First-principles data

- Ge5C in P3m1: DFT-LDA (remark: doubtful) electronic DOS in a window of about ±0.2 eV centered on the Fermi energy 0.078 states/eV per atom
- SnCuO2 in P4mm: DFT (PBEsol) electronic DOS in a window of about ±0.2 eV centered on the Fermi energy 0.476 states/eV per atom, ⟨vF⟩ 3.082 10⁵ m/s
- WMo2 in Fmmm, +2% uniaxial strain along [001]: DFT-LDA electronic DOS in a window of about ±0.2 eV centered on the Fermi energy 0.552 states/eV per atom, ⟨vF⟩ 7.772 10⁵ m/s
- Ti3Co3GeSi2 in P-62m: DFT (PBE) electronic DOS in a window of about ±0.2 eV centered on the Fermi energy 0.763 states/eV per atom
- TaAg3 in Pm-3m, +1.5% uniaxial strain along [111]: DFT-LDA electronic DOS in a window of about ±0.2 eV centered on the Fermi energy 1.898 states/eV per atom
- Co2ZrSi2 in I4/mmm: DFT-LDA electronic DOS in a window of about ±0.2 eV centered on the Fermi energy 0.519 states/eV per atom
- V2SSe2 in P-3m1, at 1 GPa: PBE+D3(BJ) (remark: doubtful) electronic DOS in a window of about ±0.2 eV centered on the Fermi energy 0.607 states/eV per atom, spin polarisation near the Fermi level 77.19 %
- TiReS4, isolated sheet: DFT (PBEsol) electronic DOS in a window of about ±0.2 eV centered on the Fermi energy 0.305 states/eV per atom
- Ti2SeS in P-6m2: PBEsol+SOC electronic DOS in a window of about ±0.2 eV centered on the Fermi energy 0.545 states/eV per atom, ⟨vF⟩ 2.469 10⁵ m/s
- ZrSnSe4, sheet: WC+SOC electronic DOS in a window of about ±0.2 eV centered on the Fermi energy 0.203 states/eV per atom
- In2AlN2As in P3m1: DFT (PBE) electronic DOS in a window of about ±0.2 eV centered on the Fermi energy 0.205 states/eV per atom
- RuCoNiSi6 in P3m1: BLYP electronic DOS in a window of about ±0.2 eV centered on the Fermi energy 0.361 states/eV per atom
- HgSiSb2 in P4/mmm: rSCAN electronic DOS in a window of about ±0.2 eV centered on the Fermi energy 0.400 states/eV per atom, ⟨vF⟩ 9.688 10⁵ m/s
- ZrTiMo2Si4 in Pmm2, -1% uniaxial strain along [001]: DFT (PBEsol) electronic DOS in a window of about ±0.2 eV centered on the Fermi energy 0.590 states/eV per atom
- CaCdGe in P-62m, in the unit cell of CaCdPb: DFT (PBE) (remark: doubtful) electronic DOS in a window of about ±0.2 eV centered on the Fermi energy 0.191 states/eV per atom
- SnTiMoTe6 in Cm, biaxially strained by +1% in the (001) plane, cell otherwise fixed: rev-vdW-DF2 electronic DOS in a window of about ±0.2 eV centered on the Fermi energy 0.528 states/eV per atom, strain energy Es 1.469 meV/atom, average in-plane stress (σxx + σyy)/2 (tensile > 0) 0.903 GPa